ZrMoSe3Te [P3m1, No. 156], Cl_Se (site 2 of 3), substituted fraction x = 1/12
functional: r2SCAN+rVV10
energy of substitution: 0.35 eV

Ba2CuO3 [Immm, No. 71], Pt_Cu, substituted fraction x = 1/5
functional: HSE06
remark: doubtful: it includes the strain energy of another functional's geometry
energy of substitution: -0.90 eV

laitakarite (Bi4Se3), Te_Se (3-fold site), substituted fraction x = 1/12
functional: PET-MAD-S 1.6+D3(BJ) (machine-learned potential)
energy of substitution: 0.21 eV

CuAlSeTe [Cc], Sb substituting for Te, 1 in 8
functional: vdW-DF-cx
remark: doubtful: it includes the strain energy of another functional's geometry
energy of substitution: 1.26 eV

ScRh6P4 [P-6, No. 174], Pt_Rh (11-fold site), substituted fraction x = 1/18
functional: LDA
remark: doubtful: it includes the strain energy of another functional's geometry
energy of substitution: 0.61 eV

LaRhSn [P31m, No. 157], Bi_Sn, substituted fraction x = 1/9
functional: HSE06
energy of substitution: 0.01 eV

Cd2Hg2Se3Te [P3m1, No. 156], As_Se (next to 1 Cd and 3 Hg), substituted fraction x = 1/12
functional: PBEsol
energy of substitution: 1.28 eV

ScAg3Zn2 [P6_3/mmc, No. 194], W_Sc, substituted fraction x = 1/6
functional: r2SCAN
energy of substitution: 3.55 eV

Bi6TeO12 [R-3, No. 148], Sb_Bi, substituted fraction x = 1/12
functional: PBEsol
energy of substitution: 0.03 eV

V2Pd3 [I4/mmm], Pt substituting for Pd (next to 4 Pd and 8 V), 1 in 15
functional: r2SCAN+rVV10
remark: doubtful: it includes the strain energy of another functional's geometry
energy of substitution: -0.91 eV

Mg3HgSe4 [P-43m, No. 215], Ga_Hg, substituted fraction x = 1/4
functional: SevenNet-0 (machine-learned potential)
energy of substitution: -0.97 eV

sanmartinite (ZnWO4), P_Zn, substituted fraction x = 1/8
functional: HSE06
energy of substitution: 2.62 eV